First-principles data

LAK gives Ag2 Mg1 Sn1 (P4/mmm) a ΔH_f of 0.04 eV atom⁻¹. r2SCAN+D3(BJ) predicts that C56H62Si2 (P-1) (remark: doubtful: it includes the strain energy of another functional's geometry) has a ΔH_f of -0.09 eV atom⁻¹. HSE06 hybrid DFT gives Ag1 Au2 Sb1 (P4/mmm) a ΔH_f of 0.03 eV atom⁻¹. r2SCAN meta-GGA gives As1 Co1 Pd1 (F-43m) a ΔH_f of -0.08 eV atom⁻¹. MACE-MPA-0 (machine-learned potential) gives CoCu3Al4 (P4/mmm) a ΔH_f of -0.30 eV atom⁻¹. rev-vdW-DF2 gives ZrTaS2Te2 (P3m1) a ΔH_f of -0.98 eV atom⁻¹. BEEF-vdW predicts that Al7 Cu6 Ni1 (P2/m) has a ΔH_f of -0.23 eV atom⁻¹. GGA-PBEsol gives In4Al3Sb4As3 (Imm2) a ΔH_f of -0.13 eV atom⁻¹. WC predicts that Y2Au2In (P4/mbm) (remark: doubtful: it includes the strain energy of another functional's geometry) has a ΔH_f of -0.88 eV atom⁻¹. BLYP predicts that Al3 Bi8 Ga5 (Amm2) (remark: doubtful: it includes the strain energy of another functional's geometry) has a ΔH_f of -0.07 eV atom⁻¹. PET-OMAD-S (machine-learned potential) gives Sn3Pb3Se5Te (P4mm) a ΔH_f of -0.44 eV atom⁻¹. PET-MAD-S 1.6 (machine-learned potential) predicts that Mg2Hg5STe6 (Cm) has a ΔH_f of -0.47 eV atom⁻¹.